With PBEsol, we obtain for Ni substituting for Si in MgSiO3 post-perovskite (Cmcm) (1 in 6) (remark: doubtful: two programs disagree under PBEsol) a substitutional energy of 5.89 eV.
Calculations on Si(P) (site 3 of 3) in monoclinic Al₂In₃P₃Sb₂ (No. 8) (1 out of 9) with r²SCAN yield a substitutional energy of 1.81 eV.